DFT results

## RbUPuO6 (C2/m)
r²SCAN shifted to the HSE06 gap results
refractive index at 589 nm at 21° to the c axis: 2.07
refractive index at 589 nm for light polarized at 14° to a: 2.14
refractive index at 589 nm for light polarized along b: 2.30

## Bi2TiO5 (Cmc2_1, orthorhombic)
r²SCAN shifted to the HSE06 gap results
index of refraction for a-polarized light (589 nm): 2.30
refractive index at 589 nm for light polarized along b: 2.28
refractive index at 589 nm for light polarized along c: 2.27

## C18H12N2NiO4 (C2/m)
r²SCAN+rVV10 shifted to the HSE06 gap results
refractive index at 589 nm for light polarized at 12° to a: 1.62
refractive index at 589 nm for light polarized along b: 1.83
refractive index at 589 nm at 13° to the c axis: 1.93

## C2H2N4O3 (P2_1/c, monoclinic)
r²SCAN+rVV10 shifted to the HSE06 gap results
refractive index at 589 nm nearly normal to the ab plane: 1.73
refractive index at 589 nm for light polarized at 4° to a: 1.98
refractive index at 589 nm for light polarized along b: 2.00

## KNH2SO3 (Pbcm, orthorhombic)
r²SCAN shifted to the HSE06 gap results
index of refraction for a-polarized light (589 nm): 1.55
refractive index at 589 nm for light polarized along b: 1.53
refractive index at 589 nm for light polarized along c: 1.57
expt.: refractive index 1.49 (at 589 nm, middle principal value)

## Cd5TeSe4 (P3m1, trigonal)
r²SCAN+rVV10 shifted to the HSE06 gap results
no(589 nm): 2.70
refractive index at 589 nm for light polarized along c: 2.75

## Ti15VO24 (P1)
r²SCAN+U shifted to the HSE06 gap results
index of refraction at 30° to the b-axis for a wavelength of 589 nm: 2.90
refractive index at 589 nm for light polarized at 46° to a: 3.16
refractive index at 589 nm at 35° to the c axis: 3.50

## NaYbCl4 (P2/c, monoclinic)
r²SCAN+rVV10 shifted to the HSE06 gap results
refractive index at 589 nm at 36° to the c axis: 1.69
index of refraction at 4° to the b-axis for a wavelength of 589 nm: 1.74
refractive index at 589 nm for light polarized at 37° to a: 1.75